crystal  system  method  remark  Gibbs energy change ΔG for forming the prereaction complex from the separated reactants at 25 °C [kJ mol⁻¹]  Gibbs free energy change for forming the intermediate adduct from the separated reactants at 25 °C [kJ mol⁻¹]  free energy of the second transition state (Si–C bond breaking, 2 hydrogen transfers) with respect to the isolated reactants at 25 °C [kJ mol⁻¹]  G(product complex) − G(separated reactants) at 25 °C [kJ mol⁻¹]
aqueous cleavage of the Si-C bond of SiF-CH2 at a corner of the cage Si4(CH2)6, whose other corners bear H (a cluster model of SiC) by HF  explicit solvation by 3 further H2O, 1 mol dm⁻³ etchant, by an associative mechanism  ωB97M-V/SMD//B3LYP-D4  this method missed its lab check  30.0  127.0  175.0  -62.7